First-principles data

r2SCAN predicts that orthorhombic Ba4GaSb in Pnma has an EFG V_zz (Ga) of -3.16 ×10²¹ V/m², an EFG asymmetry parameter η at the Ga site of 0.86, a magnitude of e²qQ/h at the Ga site of 13.1 MHz, a frequency of the uppermost Ga NQR line of 7.29 MHz, an EFG V_zz (Sb) of 6.30 ×10²¹ V/m² and an EFG asymmetry parameter η at the Sb site of 0.37.
r2SCAN gives orthorhombic Ag5VO4F2 in Amm2 an EFG V_zz (V) of 1.82 ×10²¹ V/m², an EFG asymmetry parameter η at the V site of 0.22, a magnitude of e²qQ/h at the V site of 2.29 MHz, a frequency of the uppermost V NQR line of 0.489 MHz, an EFG V_zz (F) of -3.38 ×10²¹ V/m² and an EFG asymmetry parameter η at the F site of 0.61.
r2SCAN shifted to the HSE06 gap predicts that monoclinic Ba5Zn2(BO3)4F2 in C2/c has a refractive index along the b axis at 589 nm of 1.72, a principal index of refraction at λ = 589 nm with vibration direction 15° from c of 1.73 and an index of refraction at 589 nm along a principal axis tilted 31° from a of 1.74.
r2SCAN gives orthorhombic CaPdGe2 in Cmcm a K_0 of 80 GPa.
r2SCAN predicts that CaY2Zn in P4mm has a net magnetic moment μ of 0.00 μB/atom.
r2SCAN predicts that trigonal HfZr3C2S2 in P3m1 has a Drude plasma energy ħΩ_p of 3.25 eV, a Fermi velocity v_F (rms) of 6.12 ×10⁵ m/s, a ρλ of 30.6 ×10⁻¹⁶ Ω m², a lowest plasma frequency ω_p of 2.46 eV, a maximum plasma energy ħω_p of 3.58 eV and a resistivity × MFP along the best axis of 25.6 ×10⁻¹⁶ Ω m².
r2SCAN gives monoclinic ZnInGa2 in P21/m a partial DOS of Zn 3d states at E_F per eV and Zn atom of 0.011, a partial DOS of In 5s states at E_F per eV and In atom of 0.12, a partial DOS of In 5p states at E_F per eV and In atom of 0.28, a partial DOS of Ga 4s states at E_F per eV and Ga atom of 0.094 and a partial DOS of Ga 4p states at E_F per eV and Ga atom of 0.27.
r2SCAN predicts that rhombohedral V3Mn in R-3m has a V 3d orbital occupancy per atom of 4.0, a mean energy of the filled vanadium 3d states measured from the Fermi level of -1.78 eV, a Mn 3d orbital occupancy per atom of 5.8 and a mean energy of the filled manganese 3d states measured from the Fermi level of -2.47 eV.
r2SCAN+rVV10 gives Gd-155 Moessbauer spectrometry of triclinic Gd6FeCl10 in P-1 a ⟨δ⟩ relative to the SmPd3 source of 0.53 mm/s.
r2SCAN predicts that orthorhombic Fe7Ni5 in Cmmm has a N(E_F) of 0.69 per eV per atom.
r2SCAN predicts that SrLa2Fe2O7 in I4/mmm has an AFM ordering temperature (T_N) of 591 K, a MFA critical temperature T_c of 1130 K, a Curie–Weiss temperature of -1090 K, a magnon bandwidth W of 128 meV and a speed of the fastest magnons of 47 km/s.
r2SCAN+rVV10 gives triclinic C6H12N5NaO5 in P-1 a K_0 of 22 GPa.
r2SCAN+rVV10 predicts that orthorhombic CsNaHgSe2 in Cmme has a bulk-to-shear modulus ratio of 1.92, a longitudinal speed of sound of 2.41 km/s, a transverse sound velocity of 1.34 km/s, an average speed of sound of 1.49 km/s, a T_Debye of 139 K and a κ_ph,min of 0.28 W m⁻¹ K⁻¹.
r2SCAN predicts that tetragonal BaSr2In3 in P4/mmm has an average partial charge on barium by Bader partitioning of 1.11 e, an average partial charge on strontium by Bader partitioning of 1.28 e and an average partial charge on indium by Bader partitioning of -1.22 e.
r2SCAN gives GaPSeS3 in P1 a S 3p orbital occupancy per atom of 4.5 and a S 3p-band center vs. VBM (occupied states) of -2.59 eV.
r2SCAN predicts that orthorhombic Mg2CoIrP2 in Ibam has an abs(m_spin) on Co (SOC) of 0.98 μB.
r2SCAN gives Hf2GeN in P63/mmc an enthalpy of formation of -1.19 eV/atom.
r2SCAN+U gives orthorhombic Ba3Cu2O4Cl2 in Pmma a calculated minimum vertical gap between the valence and conduction bands of 1.78 eV.
r2SCAN gives triclinic ordered In0.5Ga1.5O3 in P-1 a hole effective mass at 17° from the c* axis of 2.4 m₀, a hole effective mass at 13° from the normal to the ac plane of 10 m₀ and an effective hole mass along a direction 13° from the a axis of 16 m₀.
r2SCAN predicts that cubic CuZr2S4 in Fd-3m has a N(E_F) of 0.40 per eV per atom.
r2SCAN+U predicts that cubic Rb4SrMn3F12 in Im-3m has a net magnetic moment μ of 0.00 μB/atom.
r2SCAN gives CsYMo2O8 in P2/c an O 2p orbital occupancy per atom of 4.8 and an O 2p-band center vs. VBM (occupied states) of -2.02 eV.
r2SCAN+rVV10 shifted to the HSE06 gap gives monoclinic RbLiSnO2 in C2/m a direct absorption onset at α = 1 μm⁻¹ of 3.34 eV, a calculated absorption onset relative to the band gap of 0.47 eV, a direct absorption onset at α = 10 μm⁻¹ of 3.48 eV, an absorption coefficient at 589 nm from direct transitions of 0.00 per μm and a limiting efficiency of a 0.5-micrometre-thick solar cell based on the direct absorption spectrum of 1.7 %.
r2SCAN+U shifted to the HSE06 gap gives monoclinic BaMn(PO4)F2 in P21/c an index of refraction at 589 nm along a principal axis tilted 54° from a of 1.68, a refractive index along the b axis at 589 nm of 1.74 and a principal index of refraction at λ = 589 nm with vibration direction 28° from c of 1.86.